Calculated properties

When Cl8Cs3MnRb3 [R-3m] is calculated with r²SCAN+U+rVV10, the saturation magnetization is 0.10 T.
We ran r²SCAN+U on Sr3Mn2PuO9 [C2/m] and found that its calculated bandgap energy is 0.76 eV.